r2SCAN predicts that Ba2Ga3Al4Ge (P-4m2) (+1.5% (001) biaxial strain) has a strain along the (001) plane normal of -0.948 %.